According to DFT-r2SCAN, a (11-20)-oriented surface of SrNiCu2 (space group R3m, no. 160) (8.2 Å thin film) has a specific surface energy of 1.17 J m⁻².
At the TM level, a (110)-oriented surface of HfPtCuIn (space group F-43m, no. 216) (9.1 Å thin film) (remark: doubtful: it includes the strain energy of another functional's geometry) shows a specific surface energy of 1.88 J m⁻².
At the LDA+SOC level, a (001)-oriented surface of UWC2 (space group Pnma, no. 62) (11.0 Å thin film) (remark: doubtful: it includes the strain energy of another functional's geometry) shows a specific surface energy of 3.51 J m⁻².
At the MACE-MPA-0 (machine-learned potential) level, a (100)-oriented surface of SrMgIn3 (space group I-4m2, no. 119) (9.3 Å thin film) shows a specific surface energy of 0.58 J m⁻².